Computed values

Compound & Symmetry & Method & Result \\
\hline
NaCa₂IO₆ & #14 & r2SCAN meta-GGA & rms displacement along one axis at 298 K (Na) 0.095 Å; rms displacement along one axis at 298 K (Ca) 0.087 Å; rms displacement along one axis at 298 K (I) 0.061 Å; rms displacement along one axis at 298 K (O) 0.094 Å \\
Ca₂P₂Se₆ & #148 & r2SCAN+rVV10 & rms displacement along one axis at 298 K (Ca) 0.138 Å; rms displacement along one axis at 298 K (P) 0.109 Å; rms displacement along one axis at 298 K (Se) 0.129 Å \\
Hf2ZrPd4Sb4 & I-42m & r2SCAN meta-GGA & rms displacement along one axis at 298 K (Hf) 0.071 Å; rms displacement along one axis at 298 K (Zr) 0.070 Å; rms displacement along one axis at 298 K (Pd) 0.077 Å; rms displacement along one axis at 298 K (Sb) 0.076 Å \\
Mn₂HfTe₄ & #12 & r2SCAN+rVV10 & rms displacement along one axis at 298 K (Mn) 0.126 Å; rms displacement along one axis at 298 K (Hf) 0.092 Å; rms displacement along one axis at 298 K (Te) 0.100 Å \\
Ca₆NbO₈ & #225 & r2SCAN meta-GGA & rms displacement along one axis at 298 K (Ca) 0.075 Å; rms displacement along one axis at 298 K (Nb) 0.059 Å; rms displacement along one axis at 298 K (O) 0.077 Å \\
TbSF & #129 & r2SCAN meta-GGA & rms displacement along one axis at 298 K (Tb) 0.069 Å; rms displacement along one axis at 298 K (S) 0.073 Å; rms displacement along one axis at 298 K (F) 0.087 Å \\
MgHgS₂ & #8 & r2SCAN meta-GGA & rms displacement along one axis at 298 K (Mg) 0.135 Å; rms displacement along one axis at 298 K (Hg) 0.181 Å; rms displacement along one axis at 298 K (S) 0.134 Å \\
Ni₂GeSi & #26 & r2SCAN meta-GGA & rms displacement along one axis at 298 K (Ni) 0.071 Å; rms displacement along one axis at 298 K (Ge) 0.069 Å; rms displacement along one axis at 298 K (Si) 0.074 Å \\
Ba₄SnTe₅ & #79 & r2SCAN+rVV10 & rms displacement along one axis at 298 K (Ba) 0.120 Å; rms displacement along one axis at 298 K (Sn) 0.166 Å; rms displacement along one axis at 298 K (Te) 0.125 Å \\
AlCmO₃ & #167 & r2SCAN meta-GGA & rms displacement along one axis at 298 K (Al) 0.057 Å; rms displacement along one axis at 298 K (Cm) 0.068 Å; rms displacement along one axis at 298 K (O) 0.078 Å \\
Mn₂GaAl & #47 & r2SCAN meta-GGA & rms displacement along one axis at 298 K (Mn) 0.074 Å; rms displacement along one axis at 298 K (Ga) 0.074 Å; rms displacement along one axis at 298 K (Al) 0.074 Å \\
CdVO₃ & #62 & r2SCAN+U & rms displacement along one axis at 298 K (Cd) 0.093 Å; rms displacement along one axis at 298 K (V) 0.075 Å; rms displacement along one axis at 298 K (O) 0.099 Å \\
YBi₂FeO₆ & #146 & r2SCAN+U & rms displacement along one axis at 298 K (Y) 0.084 Å; rms displacement along one axis at 298 K (Bi) 0.094 Å; rms displacement along one axis at 298 K (Fe) 0.080 Å; rms displacement along one axis at 298 K (O) 0.101 Å \\
KNaMnO₂ & #66 & r2SCAN+U & rms displacement along one axis at 298 K (K) 0.157 Å; rms displacement along one axis at 298 K (Na) 0.123 Å; rms displacement along one axis at 298 K (Mn) 0.090 Å; rms displacement along one axis at 298 K (O) 0.110 Å \\
CsFeF₃ & #15 & r2SCAN+U & rms displacement along one axis at 298 K (Cs) 0.111 Å; rms displacement along one axis at 298 K (Fe) 0.089 Å; rms displacement along one axis at 298 K (F) 0.118 Å \\
Li₂CeP₂ & #164 & r2SCAN meta-GGA & rms displacement along one axis at 298 K (Li) 0.122 Å; rms displacement along one axis at 298 K (Ce) 0.076 Å; rms displacement along one axis at 298 K (P) 0.086 Å \\
K6CoS4 & P63mc & r2SCAN+rVV10 & rms displacement along one axis at 298 K (K) 0.146 Å; rms displacement along one axis at 298 K (Co) 0.111 Å; rms displacement along one axis at 298 K (S) 0.124 Å \\
Na₄RuH₆ & #167 & r2SCAN meta-GGA & rms displacement along one axis at 298 K (Na) 0.154 Å; rms displacement along one axis at 298 K (Ru) 0.101 Å; rms displacement along one axis at 298 K (H) 0.176 Å \\
MnCoSb & Fm-3m & r2SCAN meta-GGA & rms displacement along one axis at 298 K (Mn) 0.086 Å; rms displacement along one axis at 298 K (Co) 0.068 Å; rms displacement along one axis at 298 K (Sb) 0.070 Å \\
Cs2KAgF6 & Fm-3m & r2SCAN meta-GGA & rms displacement along one axis at 298 K (Cs) 0.148 Å; rms displacement along one axis at 298 K (K) 0.111 Å; rms displacement along one axis at 298 K (Ag) 0.095 Å; rms displacement along one axis at 298 K (F) 0.180 Å \\
MnSnTeO6 & P321 & r2SCAN+U & rms displacement along one axis at 298 K (Mn) 0.077 Å; rms displacement along one axis at 298 K (Sn) 0.060 Å; rms displacement along one axis at 298 K (Te) 0.057 Å; rms displacement along one axis at 298 K (O) 0.078 Å \\
Cr3Ir & Pm-3n & r2SCAN meta-GGA & rms displacement along one axis at 298 K (Cr) 0.065 Å; rms displacement along one axis at 298 K (Ir) 0.059 Å \\
CrVO4-type TiPO4 & Cmcm & r2SCAN+U & rms displacement along one axis at 298 K (Ti) 0.067 Å; rms displacement along one axis at 298 K (P) 0.062 Å; rms displacement along one axis at 298 K (O) 0.079 Å \\
NaCaIrH₆ & #216 & r2SCAN meta-GGA & rms displacement along one axis at 298 K (Na) 0.119 Å; rms displacement along one axis at 298 K (Ca) 0.094 Å; rms displacement along one axis at 298 K (Ir) 0.079 Å; rms displacement along one axis at 298 K (H) 0.162 Å \\
Ba₂CaB₆O₁₂ & #167 & r2SCAN meta-GGA & rms displacement along one axis at 298 K (Ba) 0.101 Å; rms displacement along one axis at 298 K (Ca) 0.095 Å; rms displacement along one axis at 298 K (B) 0.101 Å; rms displacement along one axis at 298 K (O) 0.118 Å \\
CoGaRhO₄ & #91 & r2SCAN+U & rms displacement along one axis at 298 K (Co) 0.068 Å; rms displacement along one axis at 298 K (Ga) 0.062 Å; rms displacement along one axis at 298 K (Rh) 0.052 Å; rms displacement along one axis at 298 K (O) 0.067 Å \\
CrPO₄ & #74 & r2SCAN+U & rms displacement along one axis at 298 K (Cr) 0.058 Å; rms displacement along one axis at 298 K (P) 0.059 Å; rms displacement along one axis at 298 K (O) 0.076 Å \\
Ba₂Nb₁₅O₃₂ & #148 & r2SCAN meta-GGA & rms displacement along one axis at 298 K (Ba) 0.124 Å; rms displacement along one axis at 298 K (Nb) 0.073 Å; rms displacement along one axis at 298 K (O) 0.082 Å \\
La₂WN₄ & #70 & r2SCAN meta-GGA & rms displacement along one axis at 298 K (La) 0.082 Å; rms displacement along one axis at 298 K (W) 0.070 Å; rms displacement along one axis at 298 K (N) 0.096 Å \\
CuScOTe & #129 & r2SCAN meta-GGA & rms displacement along one axis at 298 K (Cu) 0.129 Å; rms displacement along one axis at 298 K (Sc) 0.086 Å; rms displacement along one axis at 298 K (O) 0.084 Å; rms displacement along one axis at 298 K (Te) 0.106 Å \\
ZnTiTeO₆ & #163 & r2SCAN meta-GGA & rms displacement along one axis at 298 K (Zn) 0.095 Å; rms displacement along one axis at 298 K (Ti) 0.078 Å; rms displacement along one axis at 298 K (Te) 0.063 Å; rms displacement along one axis at 298 K (O) 0.077 Å \\
MgAl2Cl8 & C2/c & r2SCAN+rVV10 & rms displacement along one axis at 298 K (Mg) 0.154 Å; rms displacement along one axis at 298 K (Al) 0.151 Å; rms displacement along one axis at 298 K (Cl) 0.171 Å \\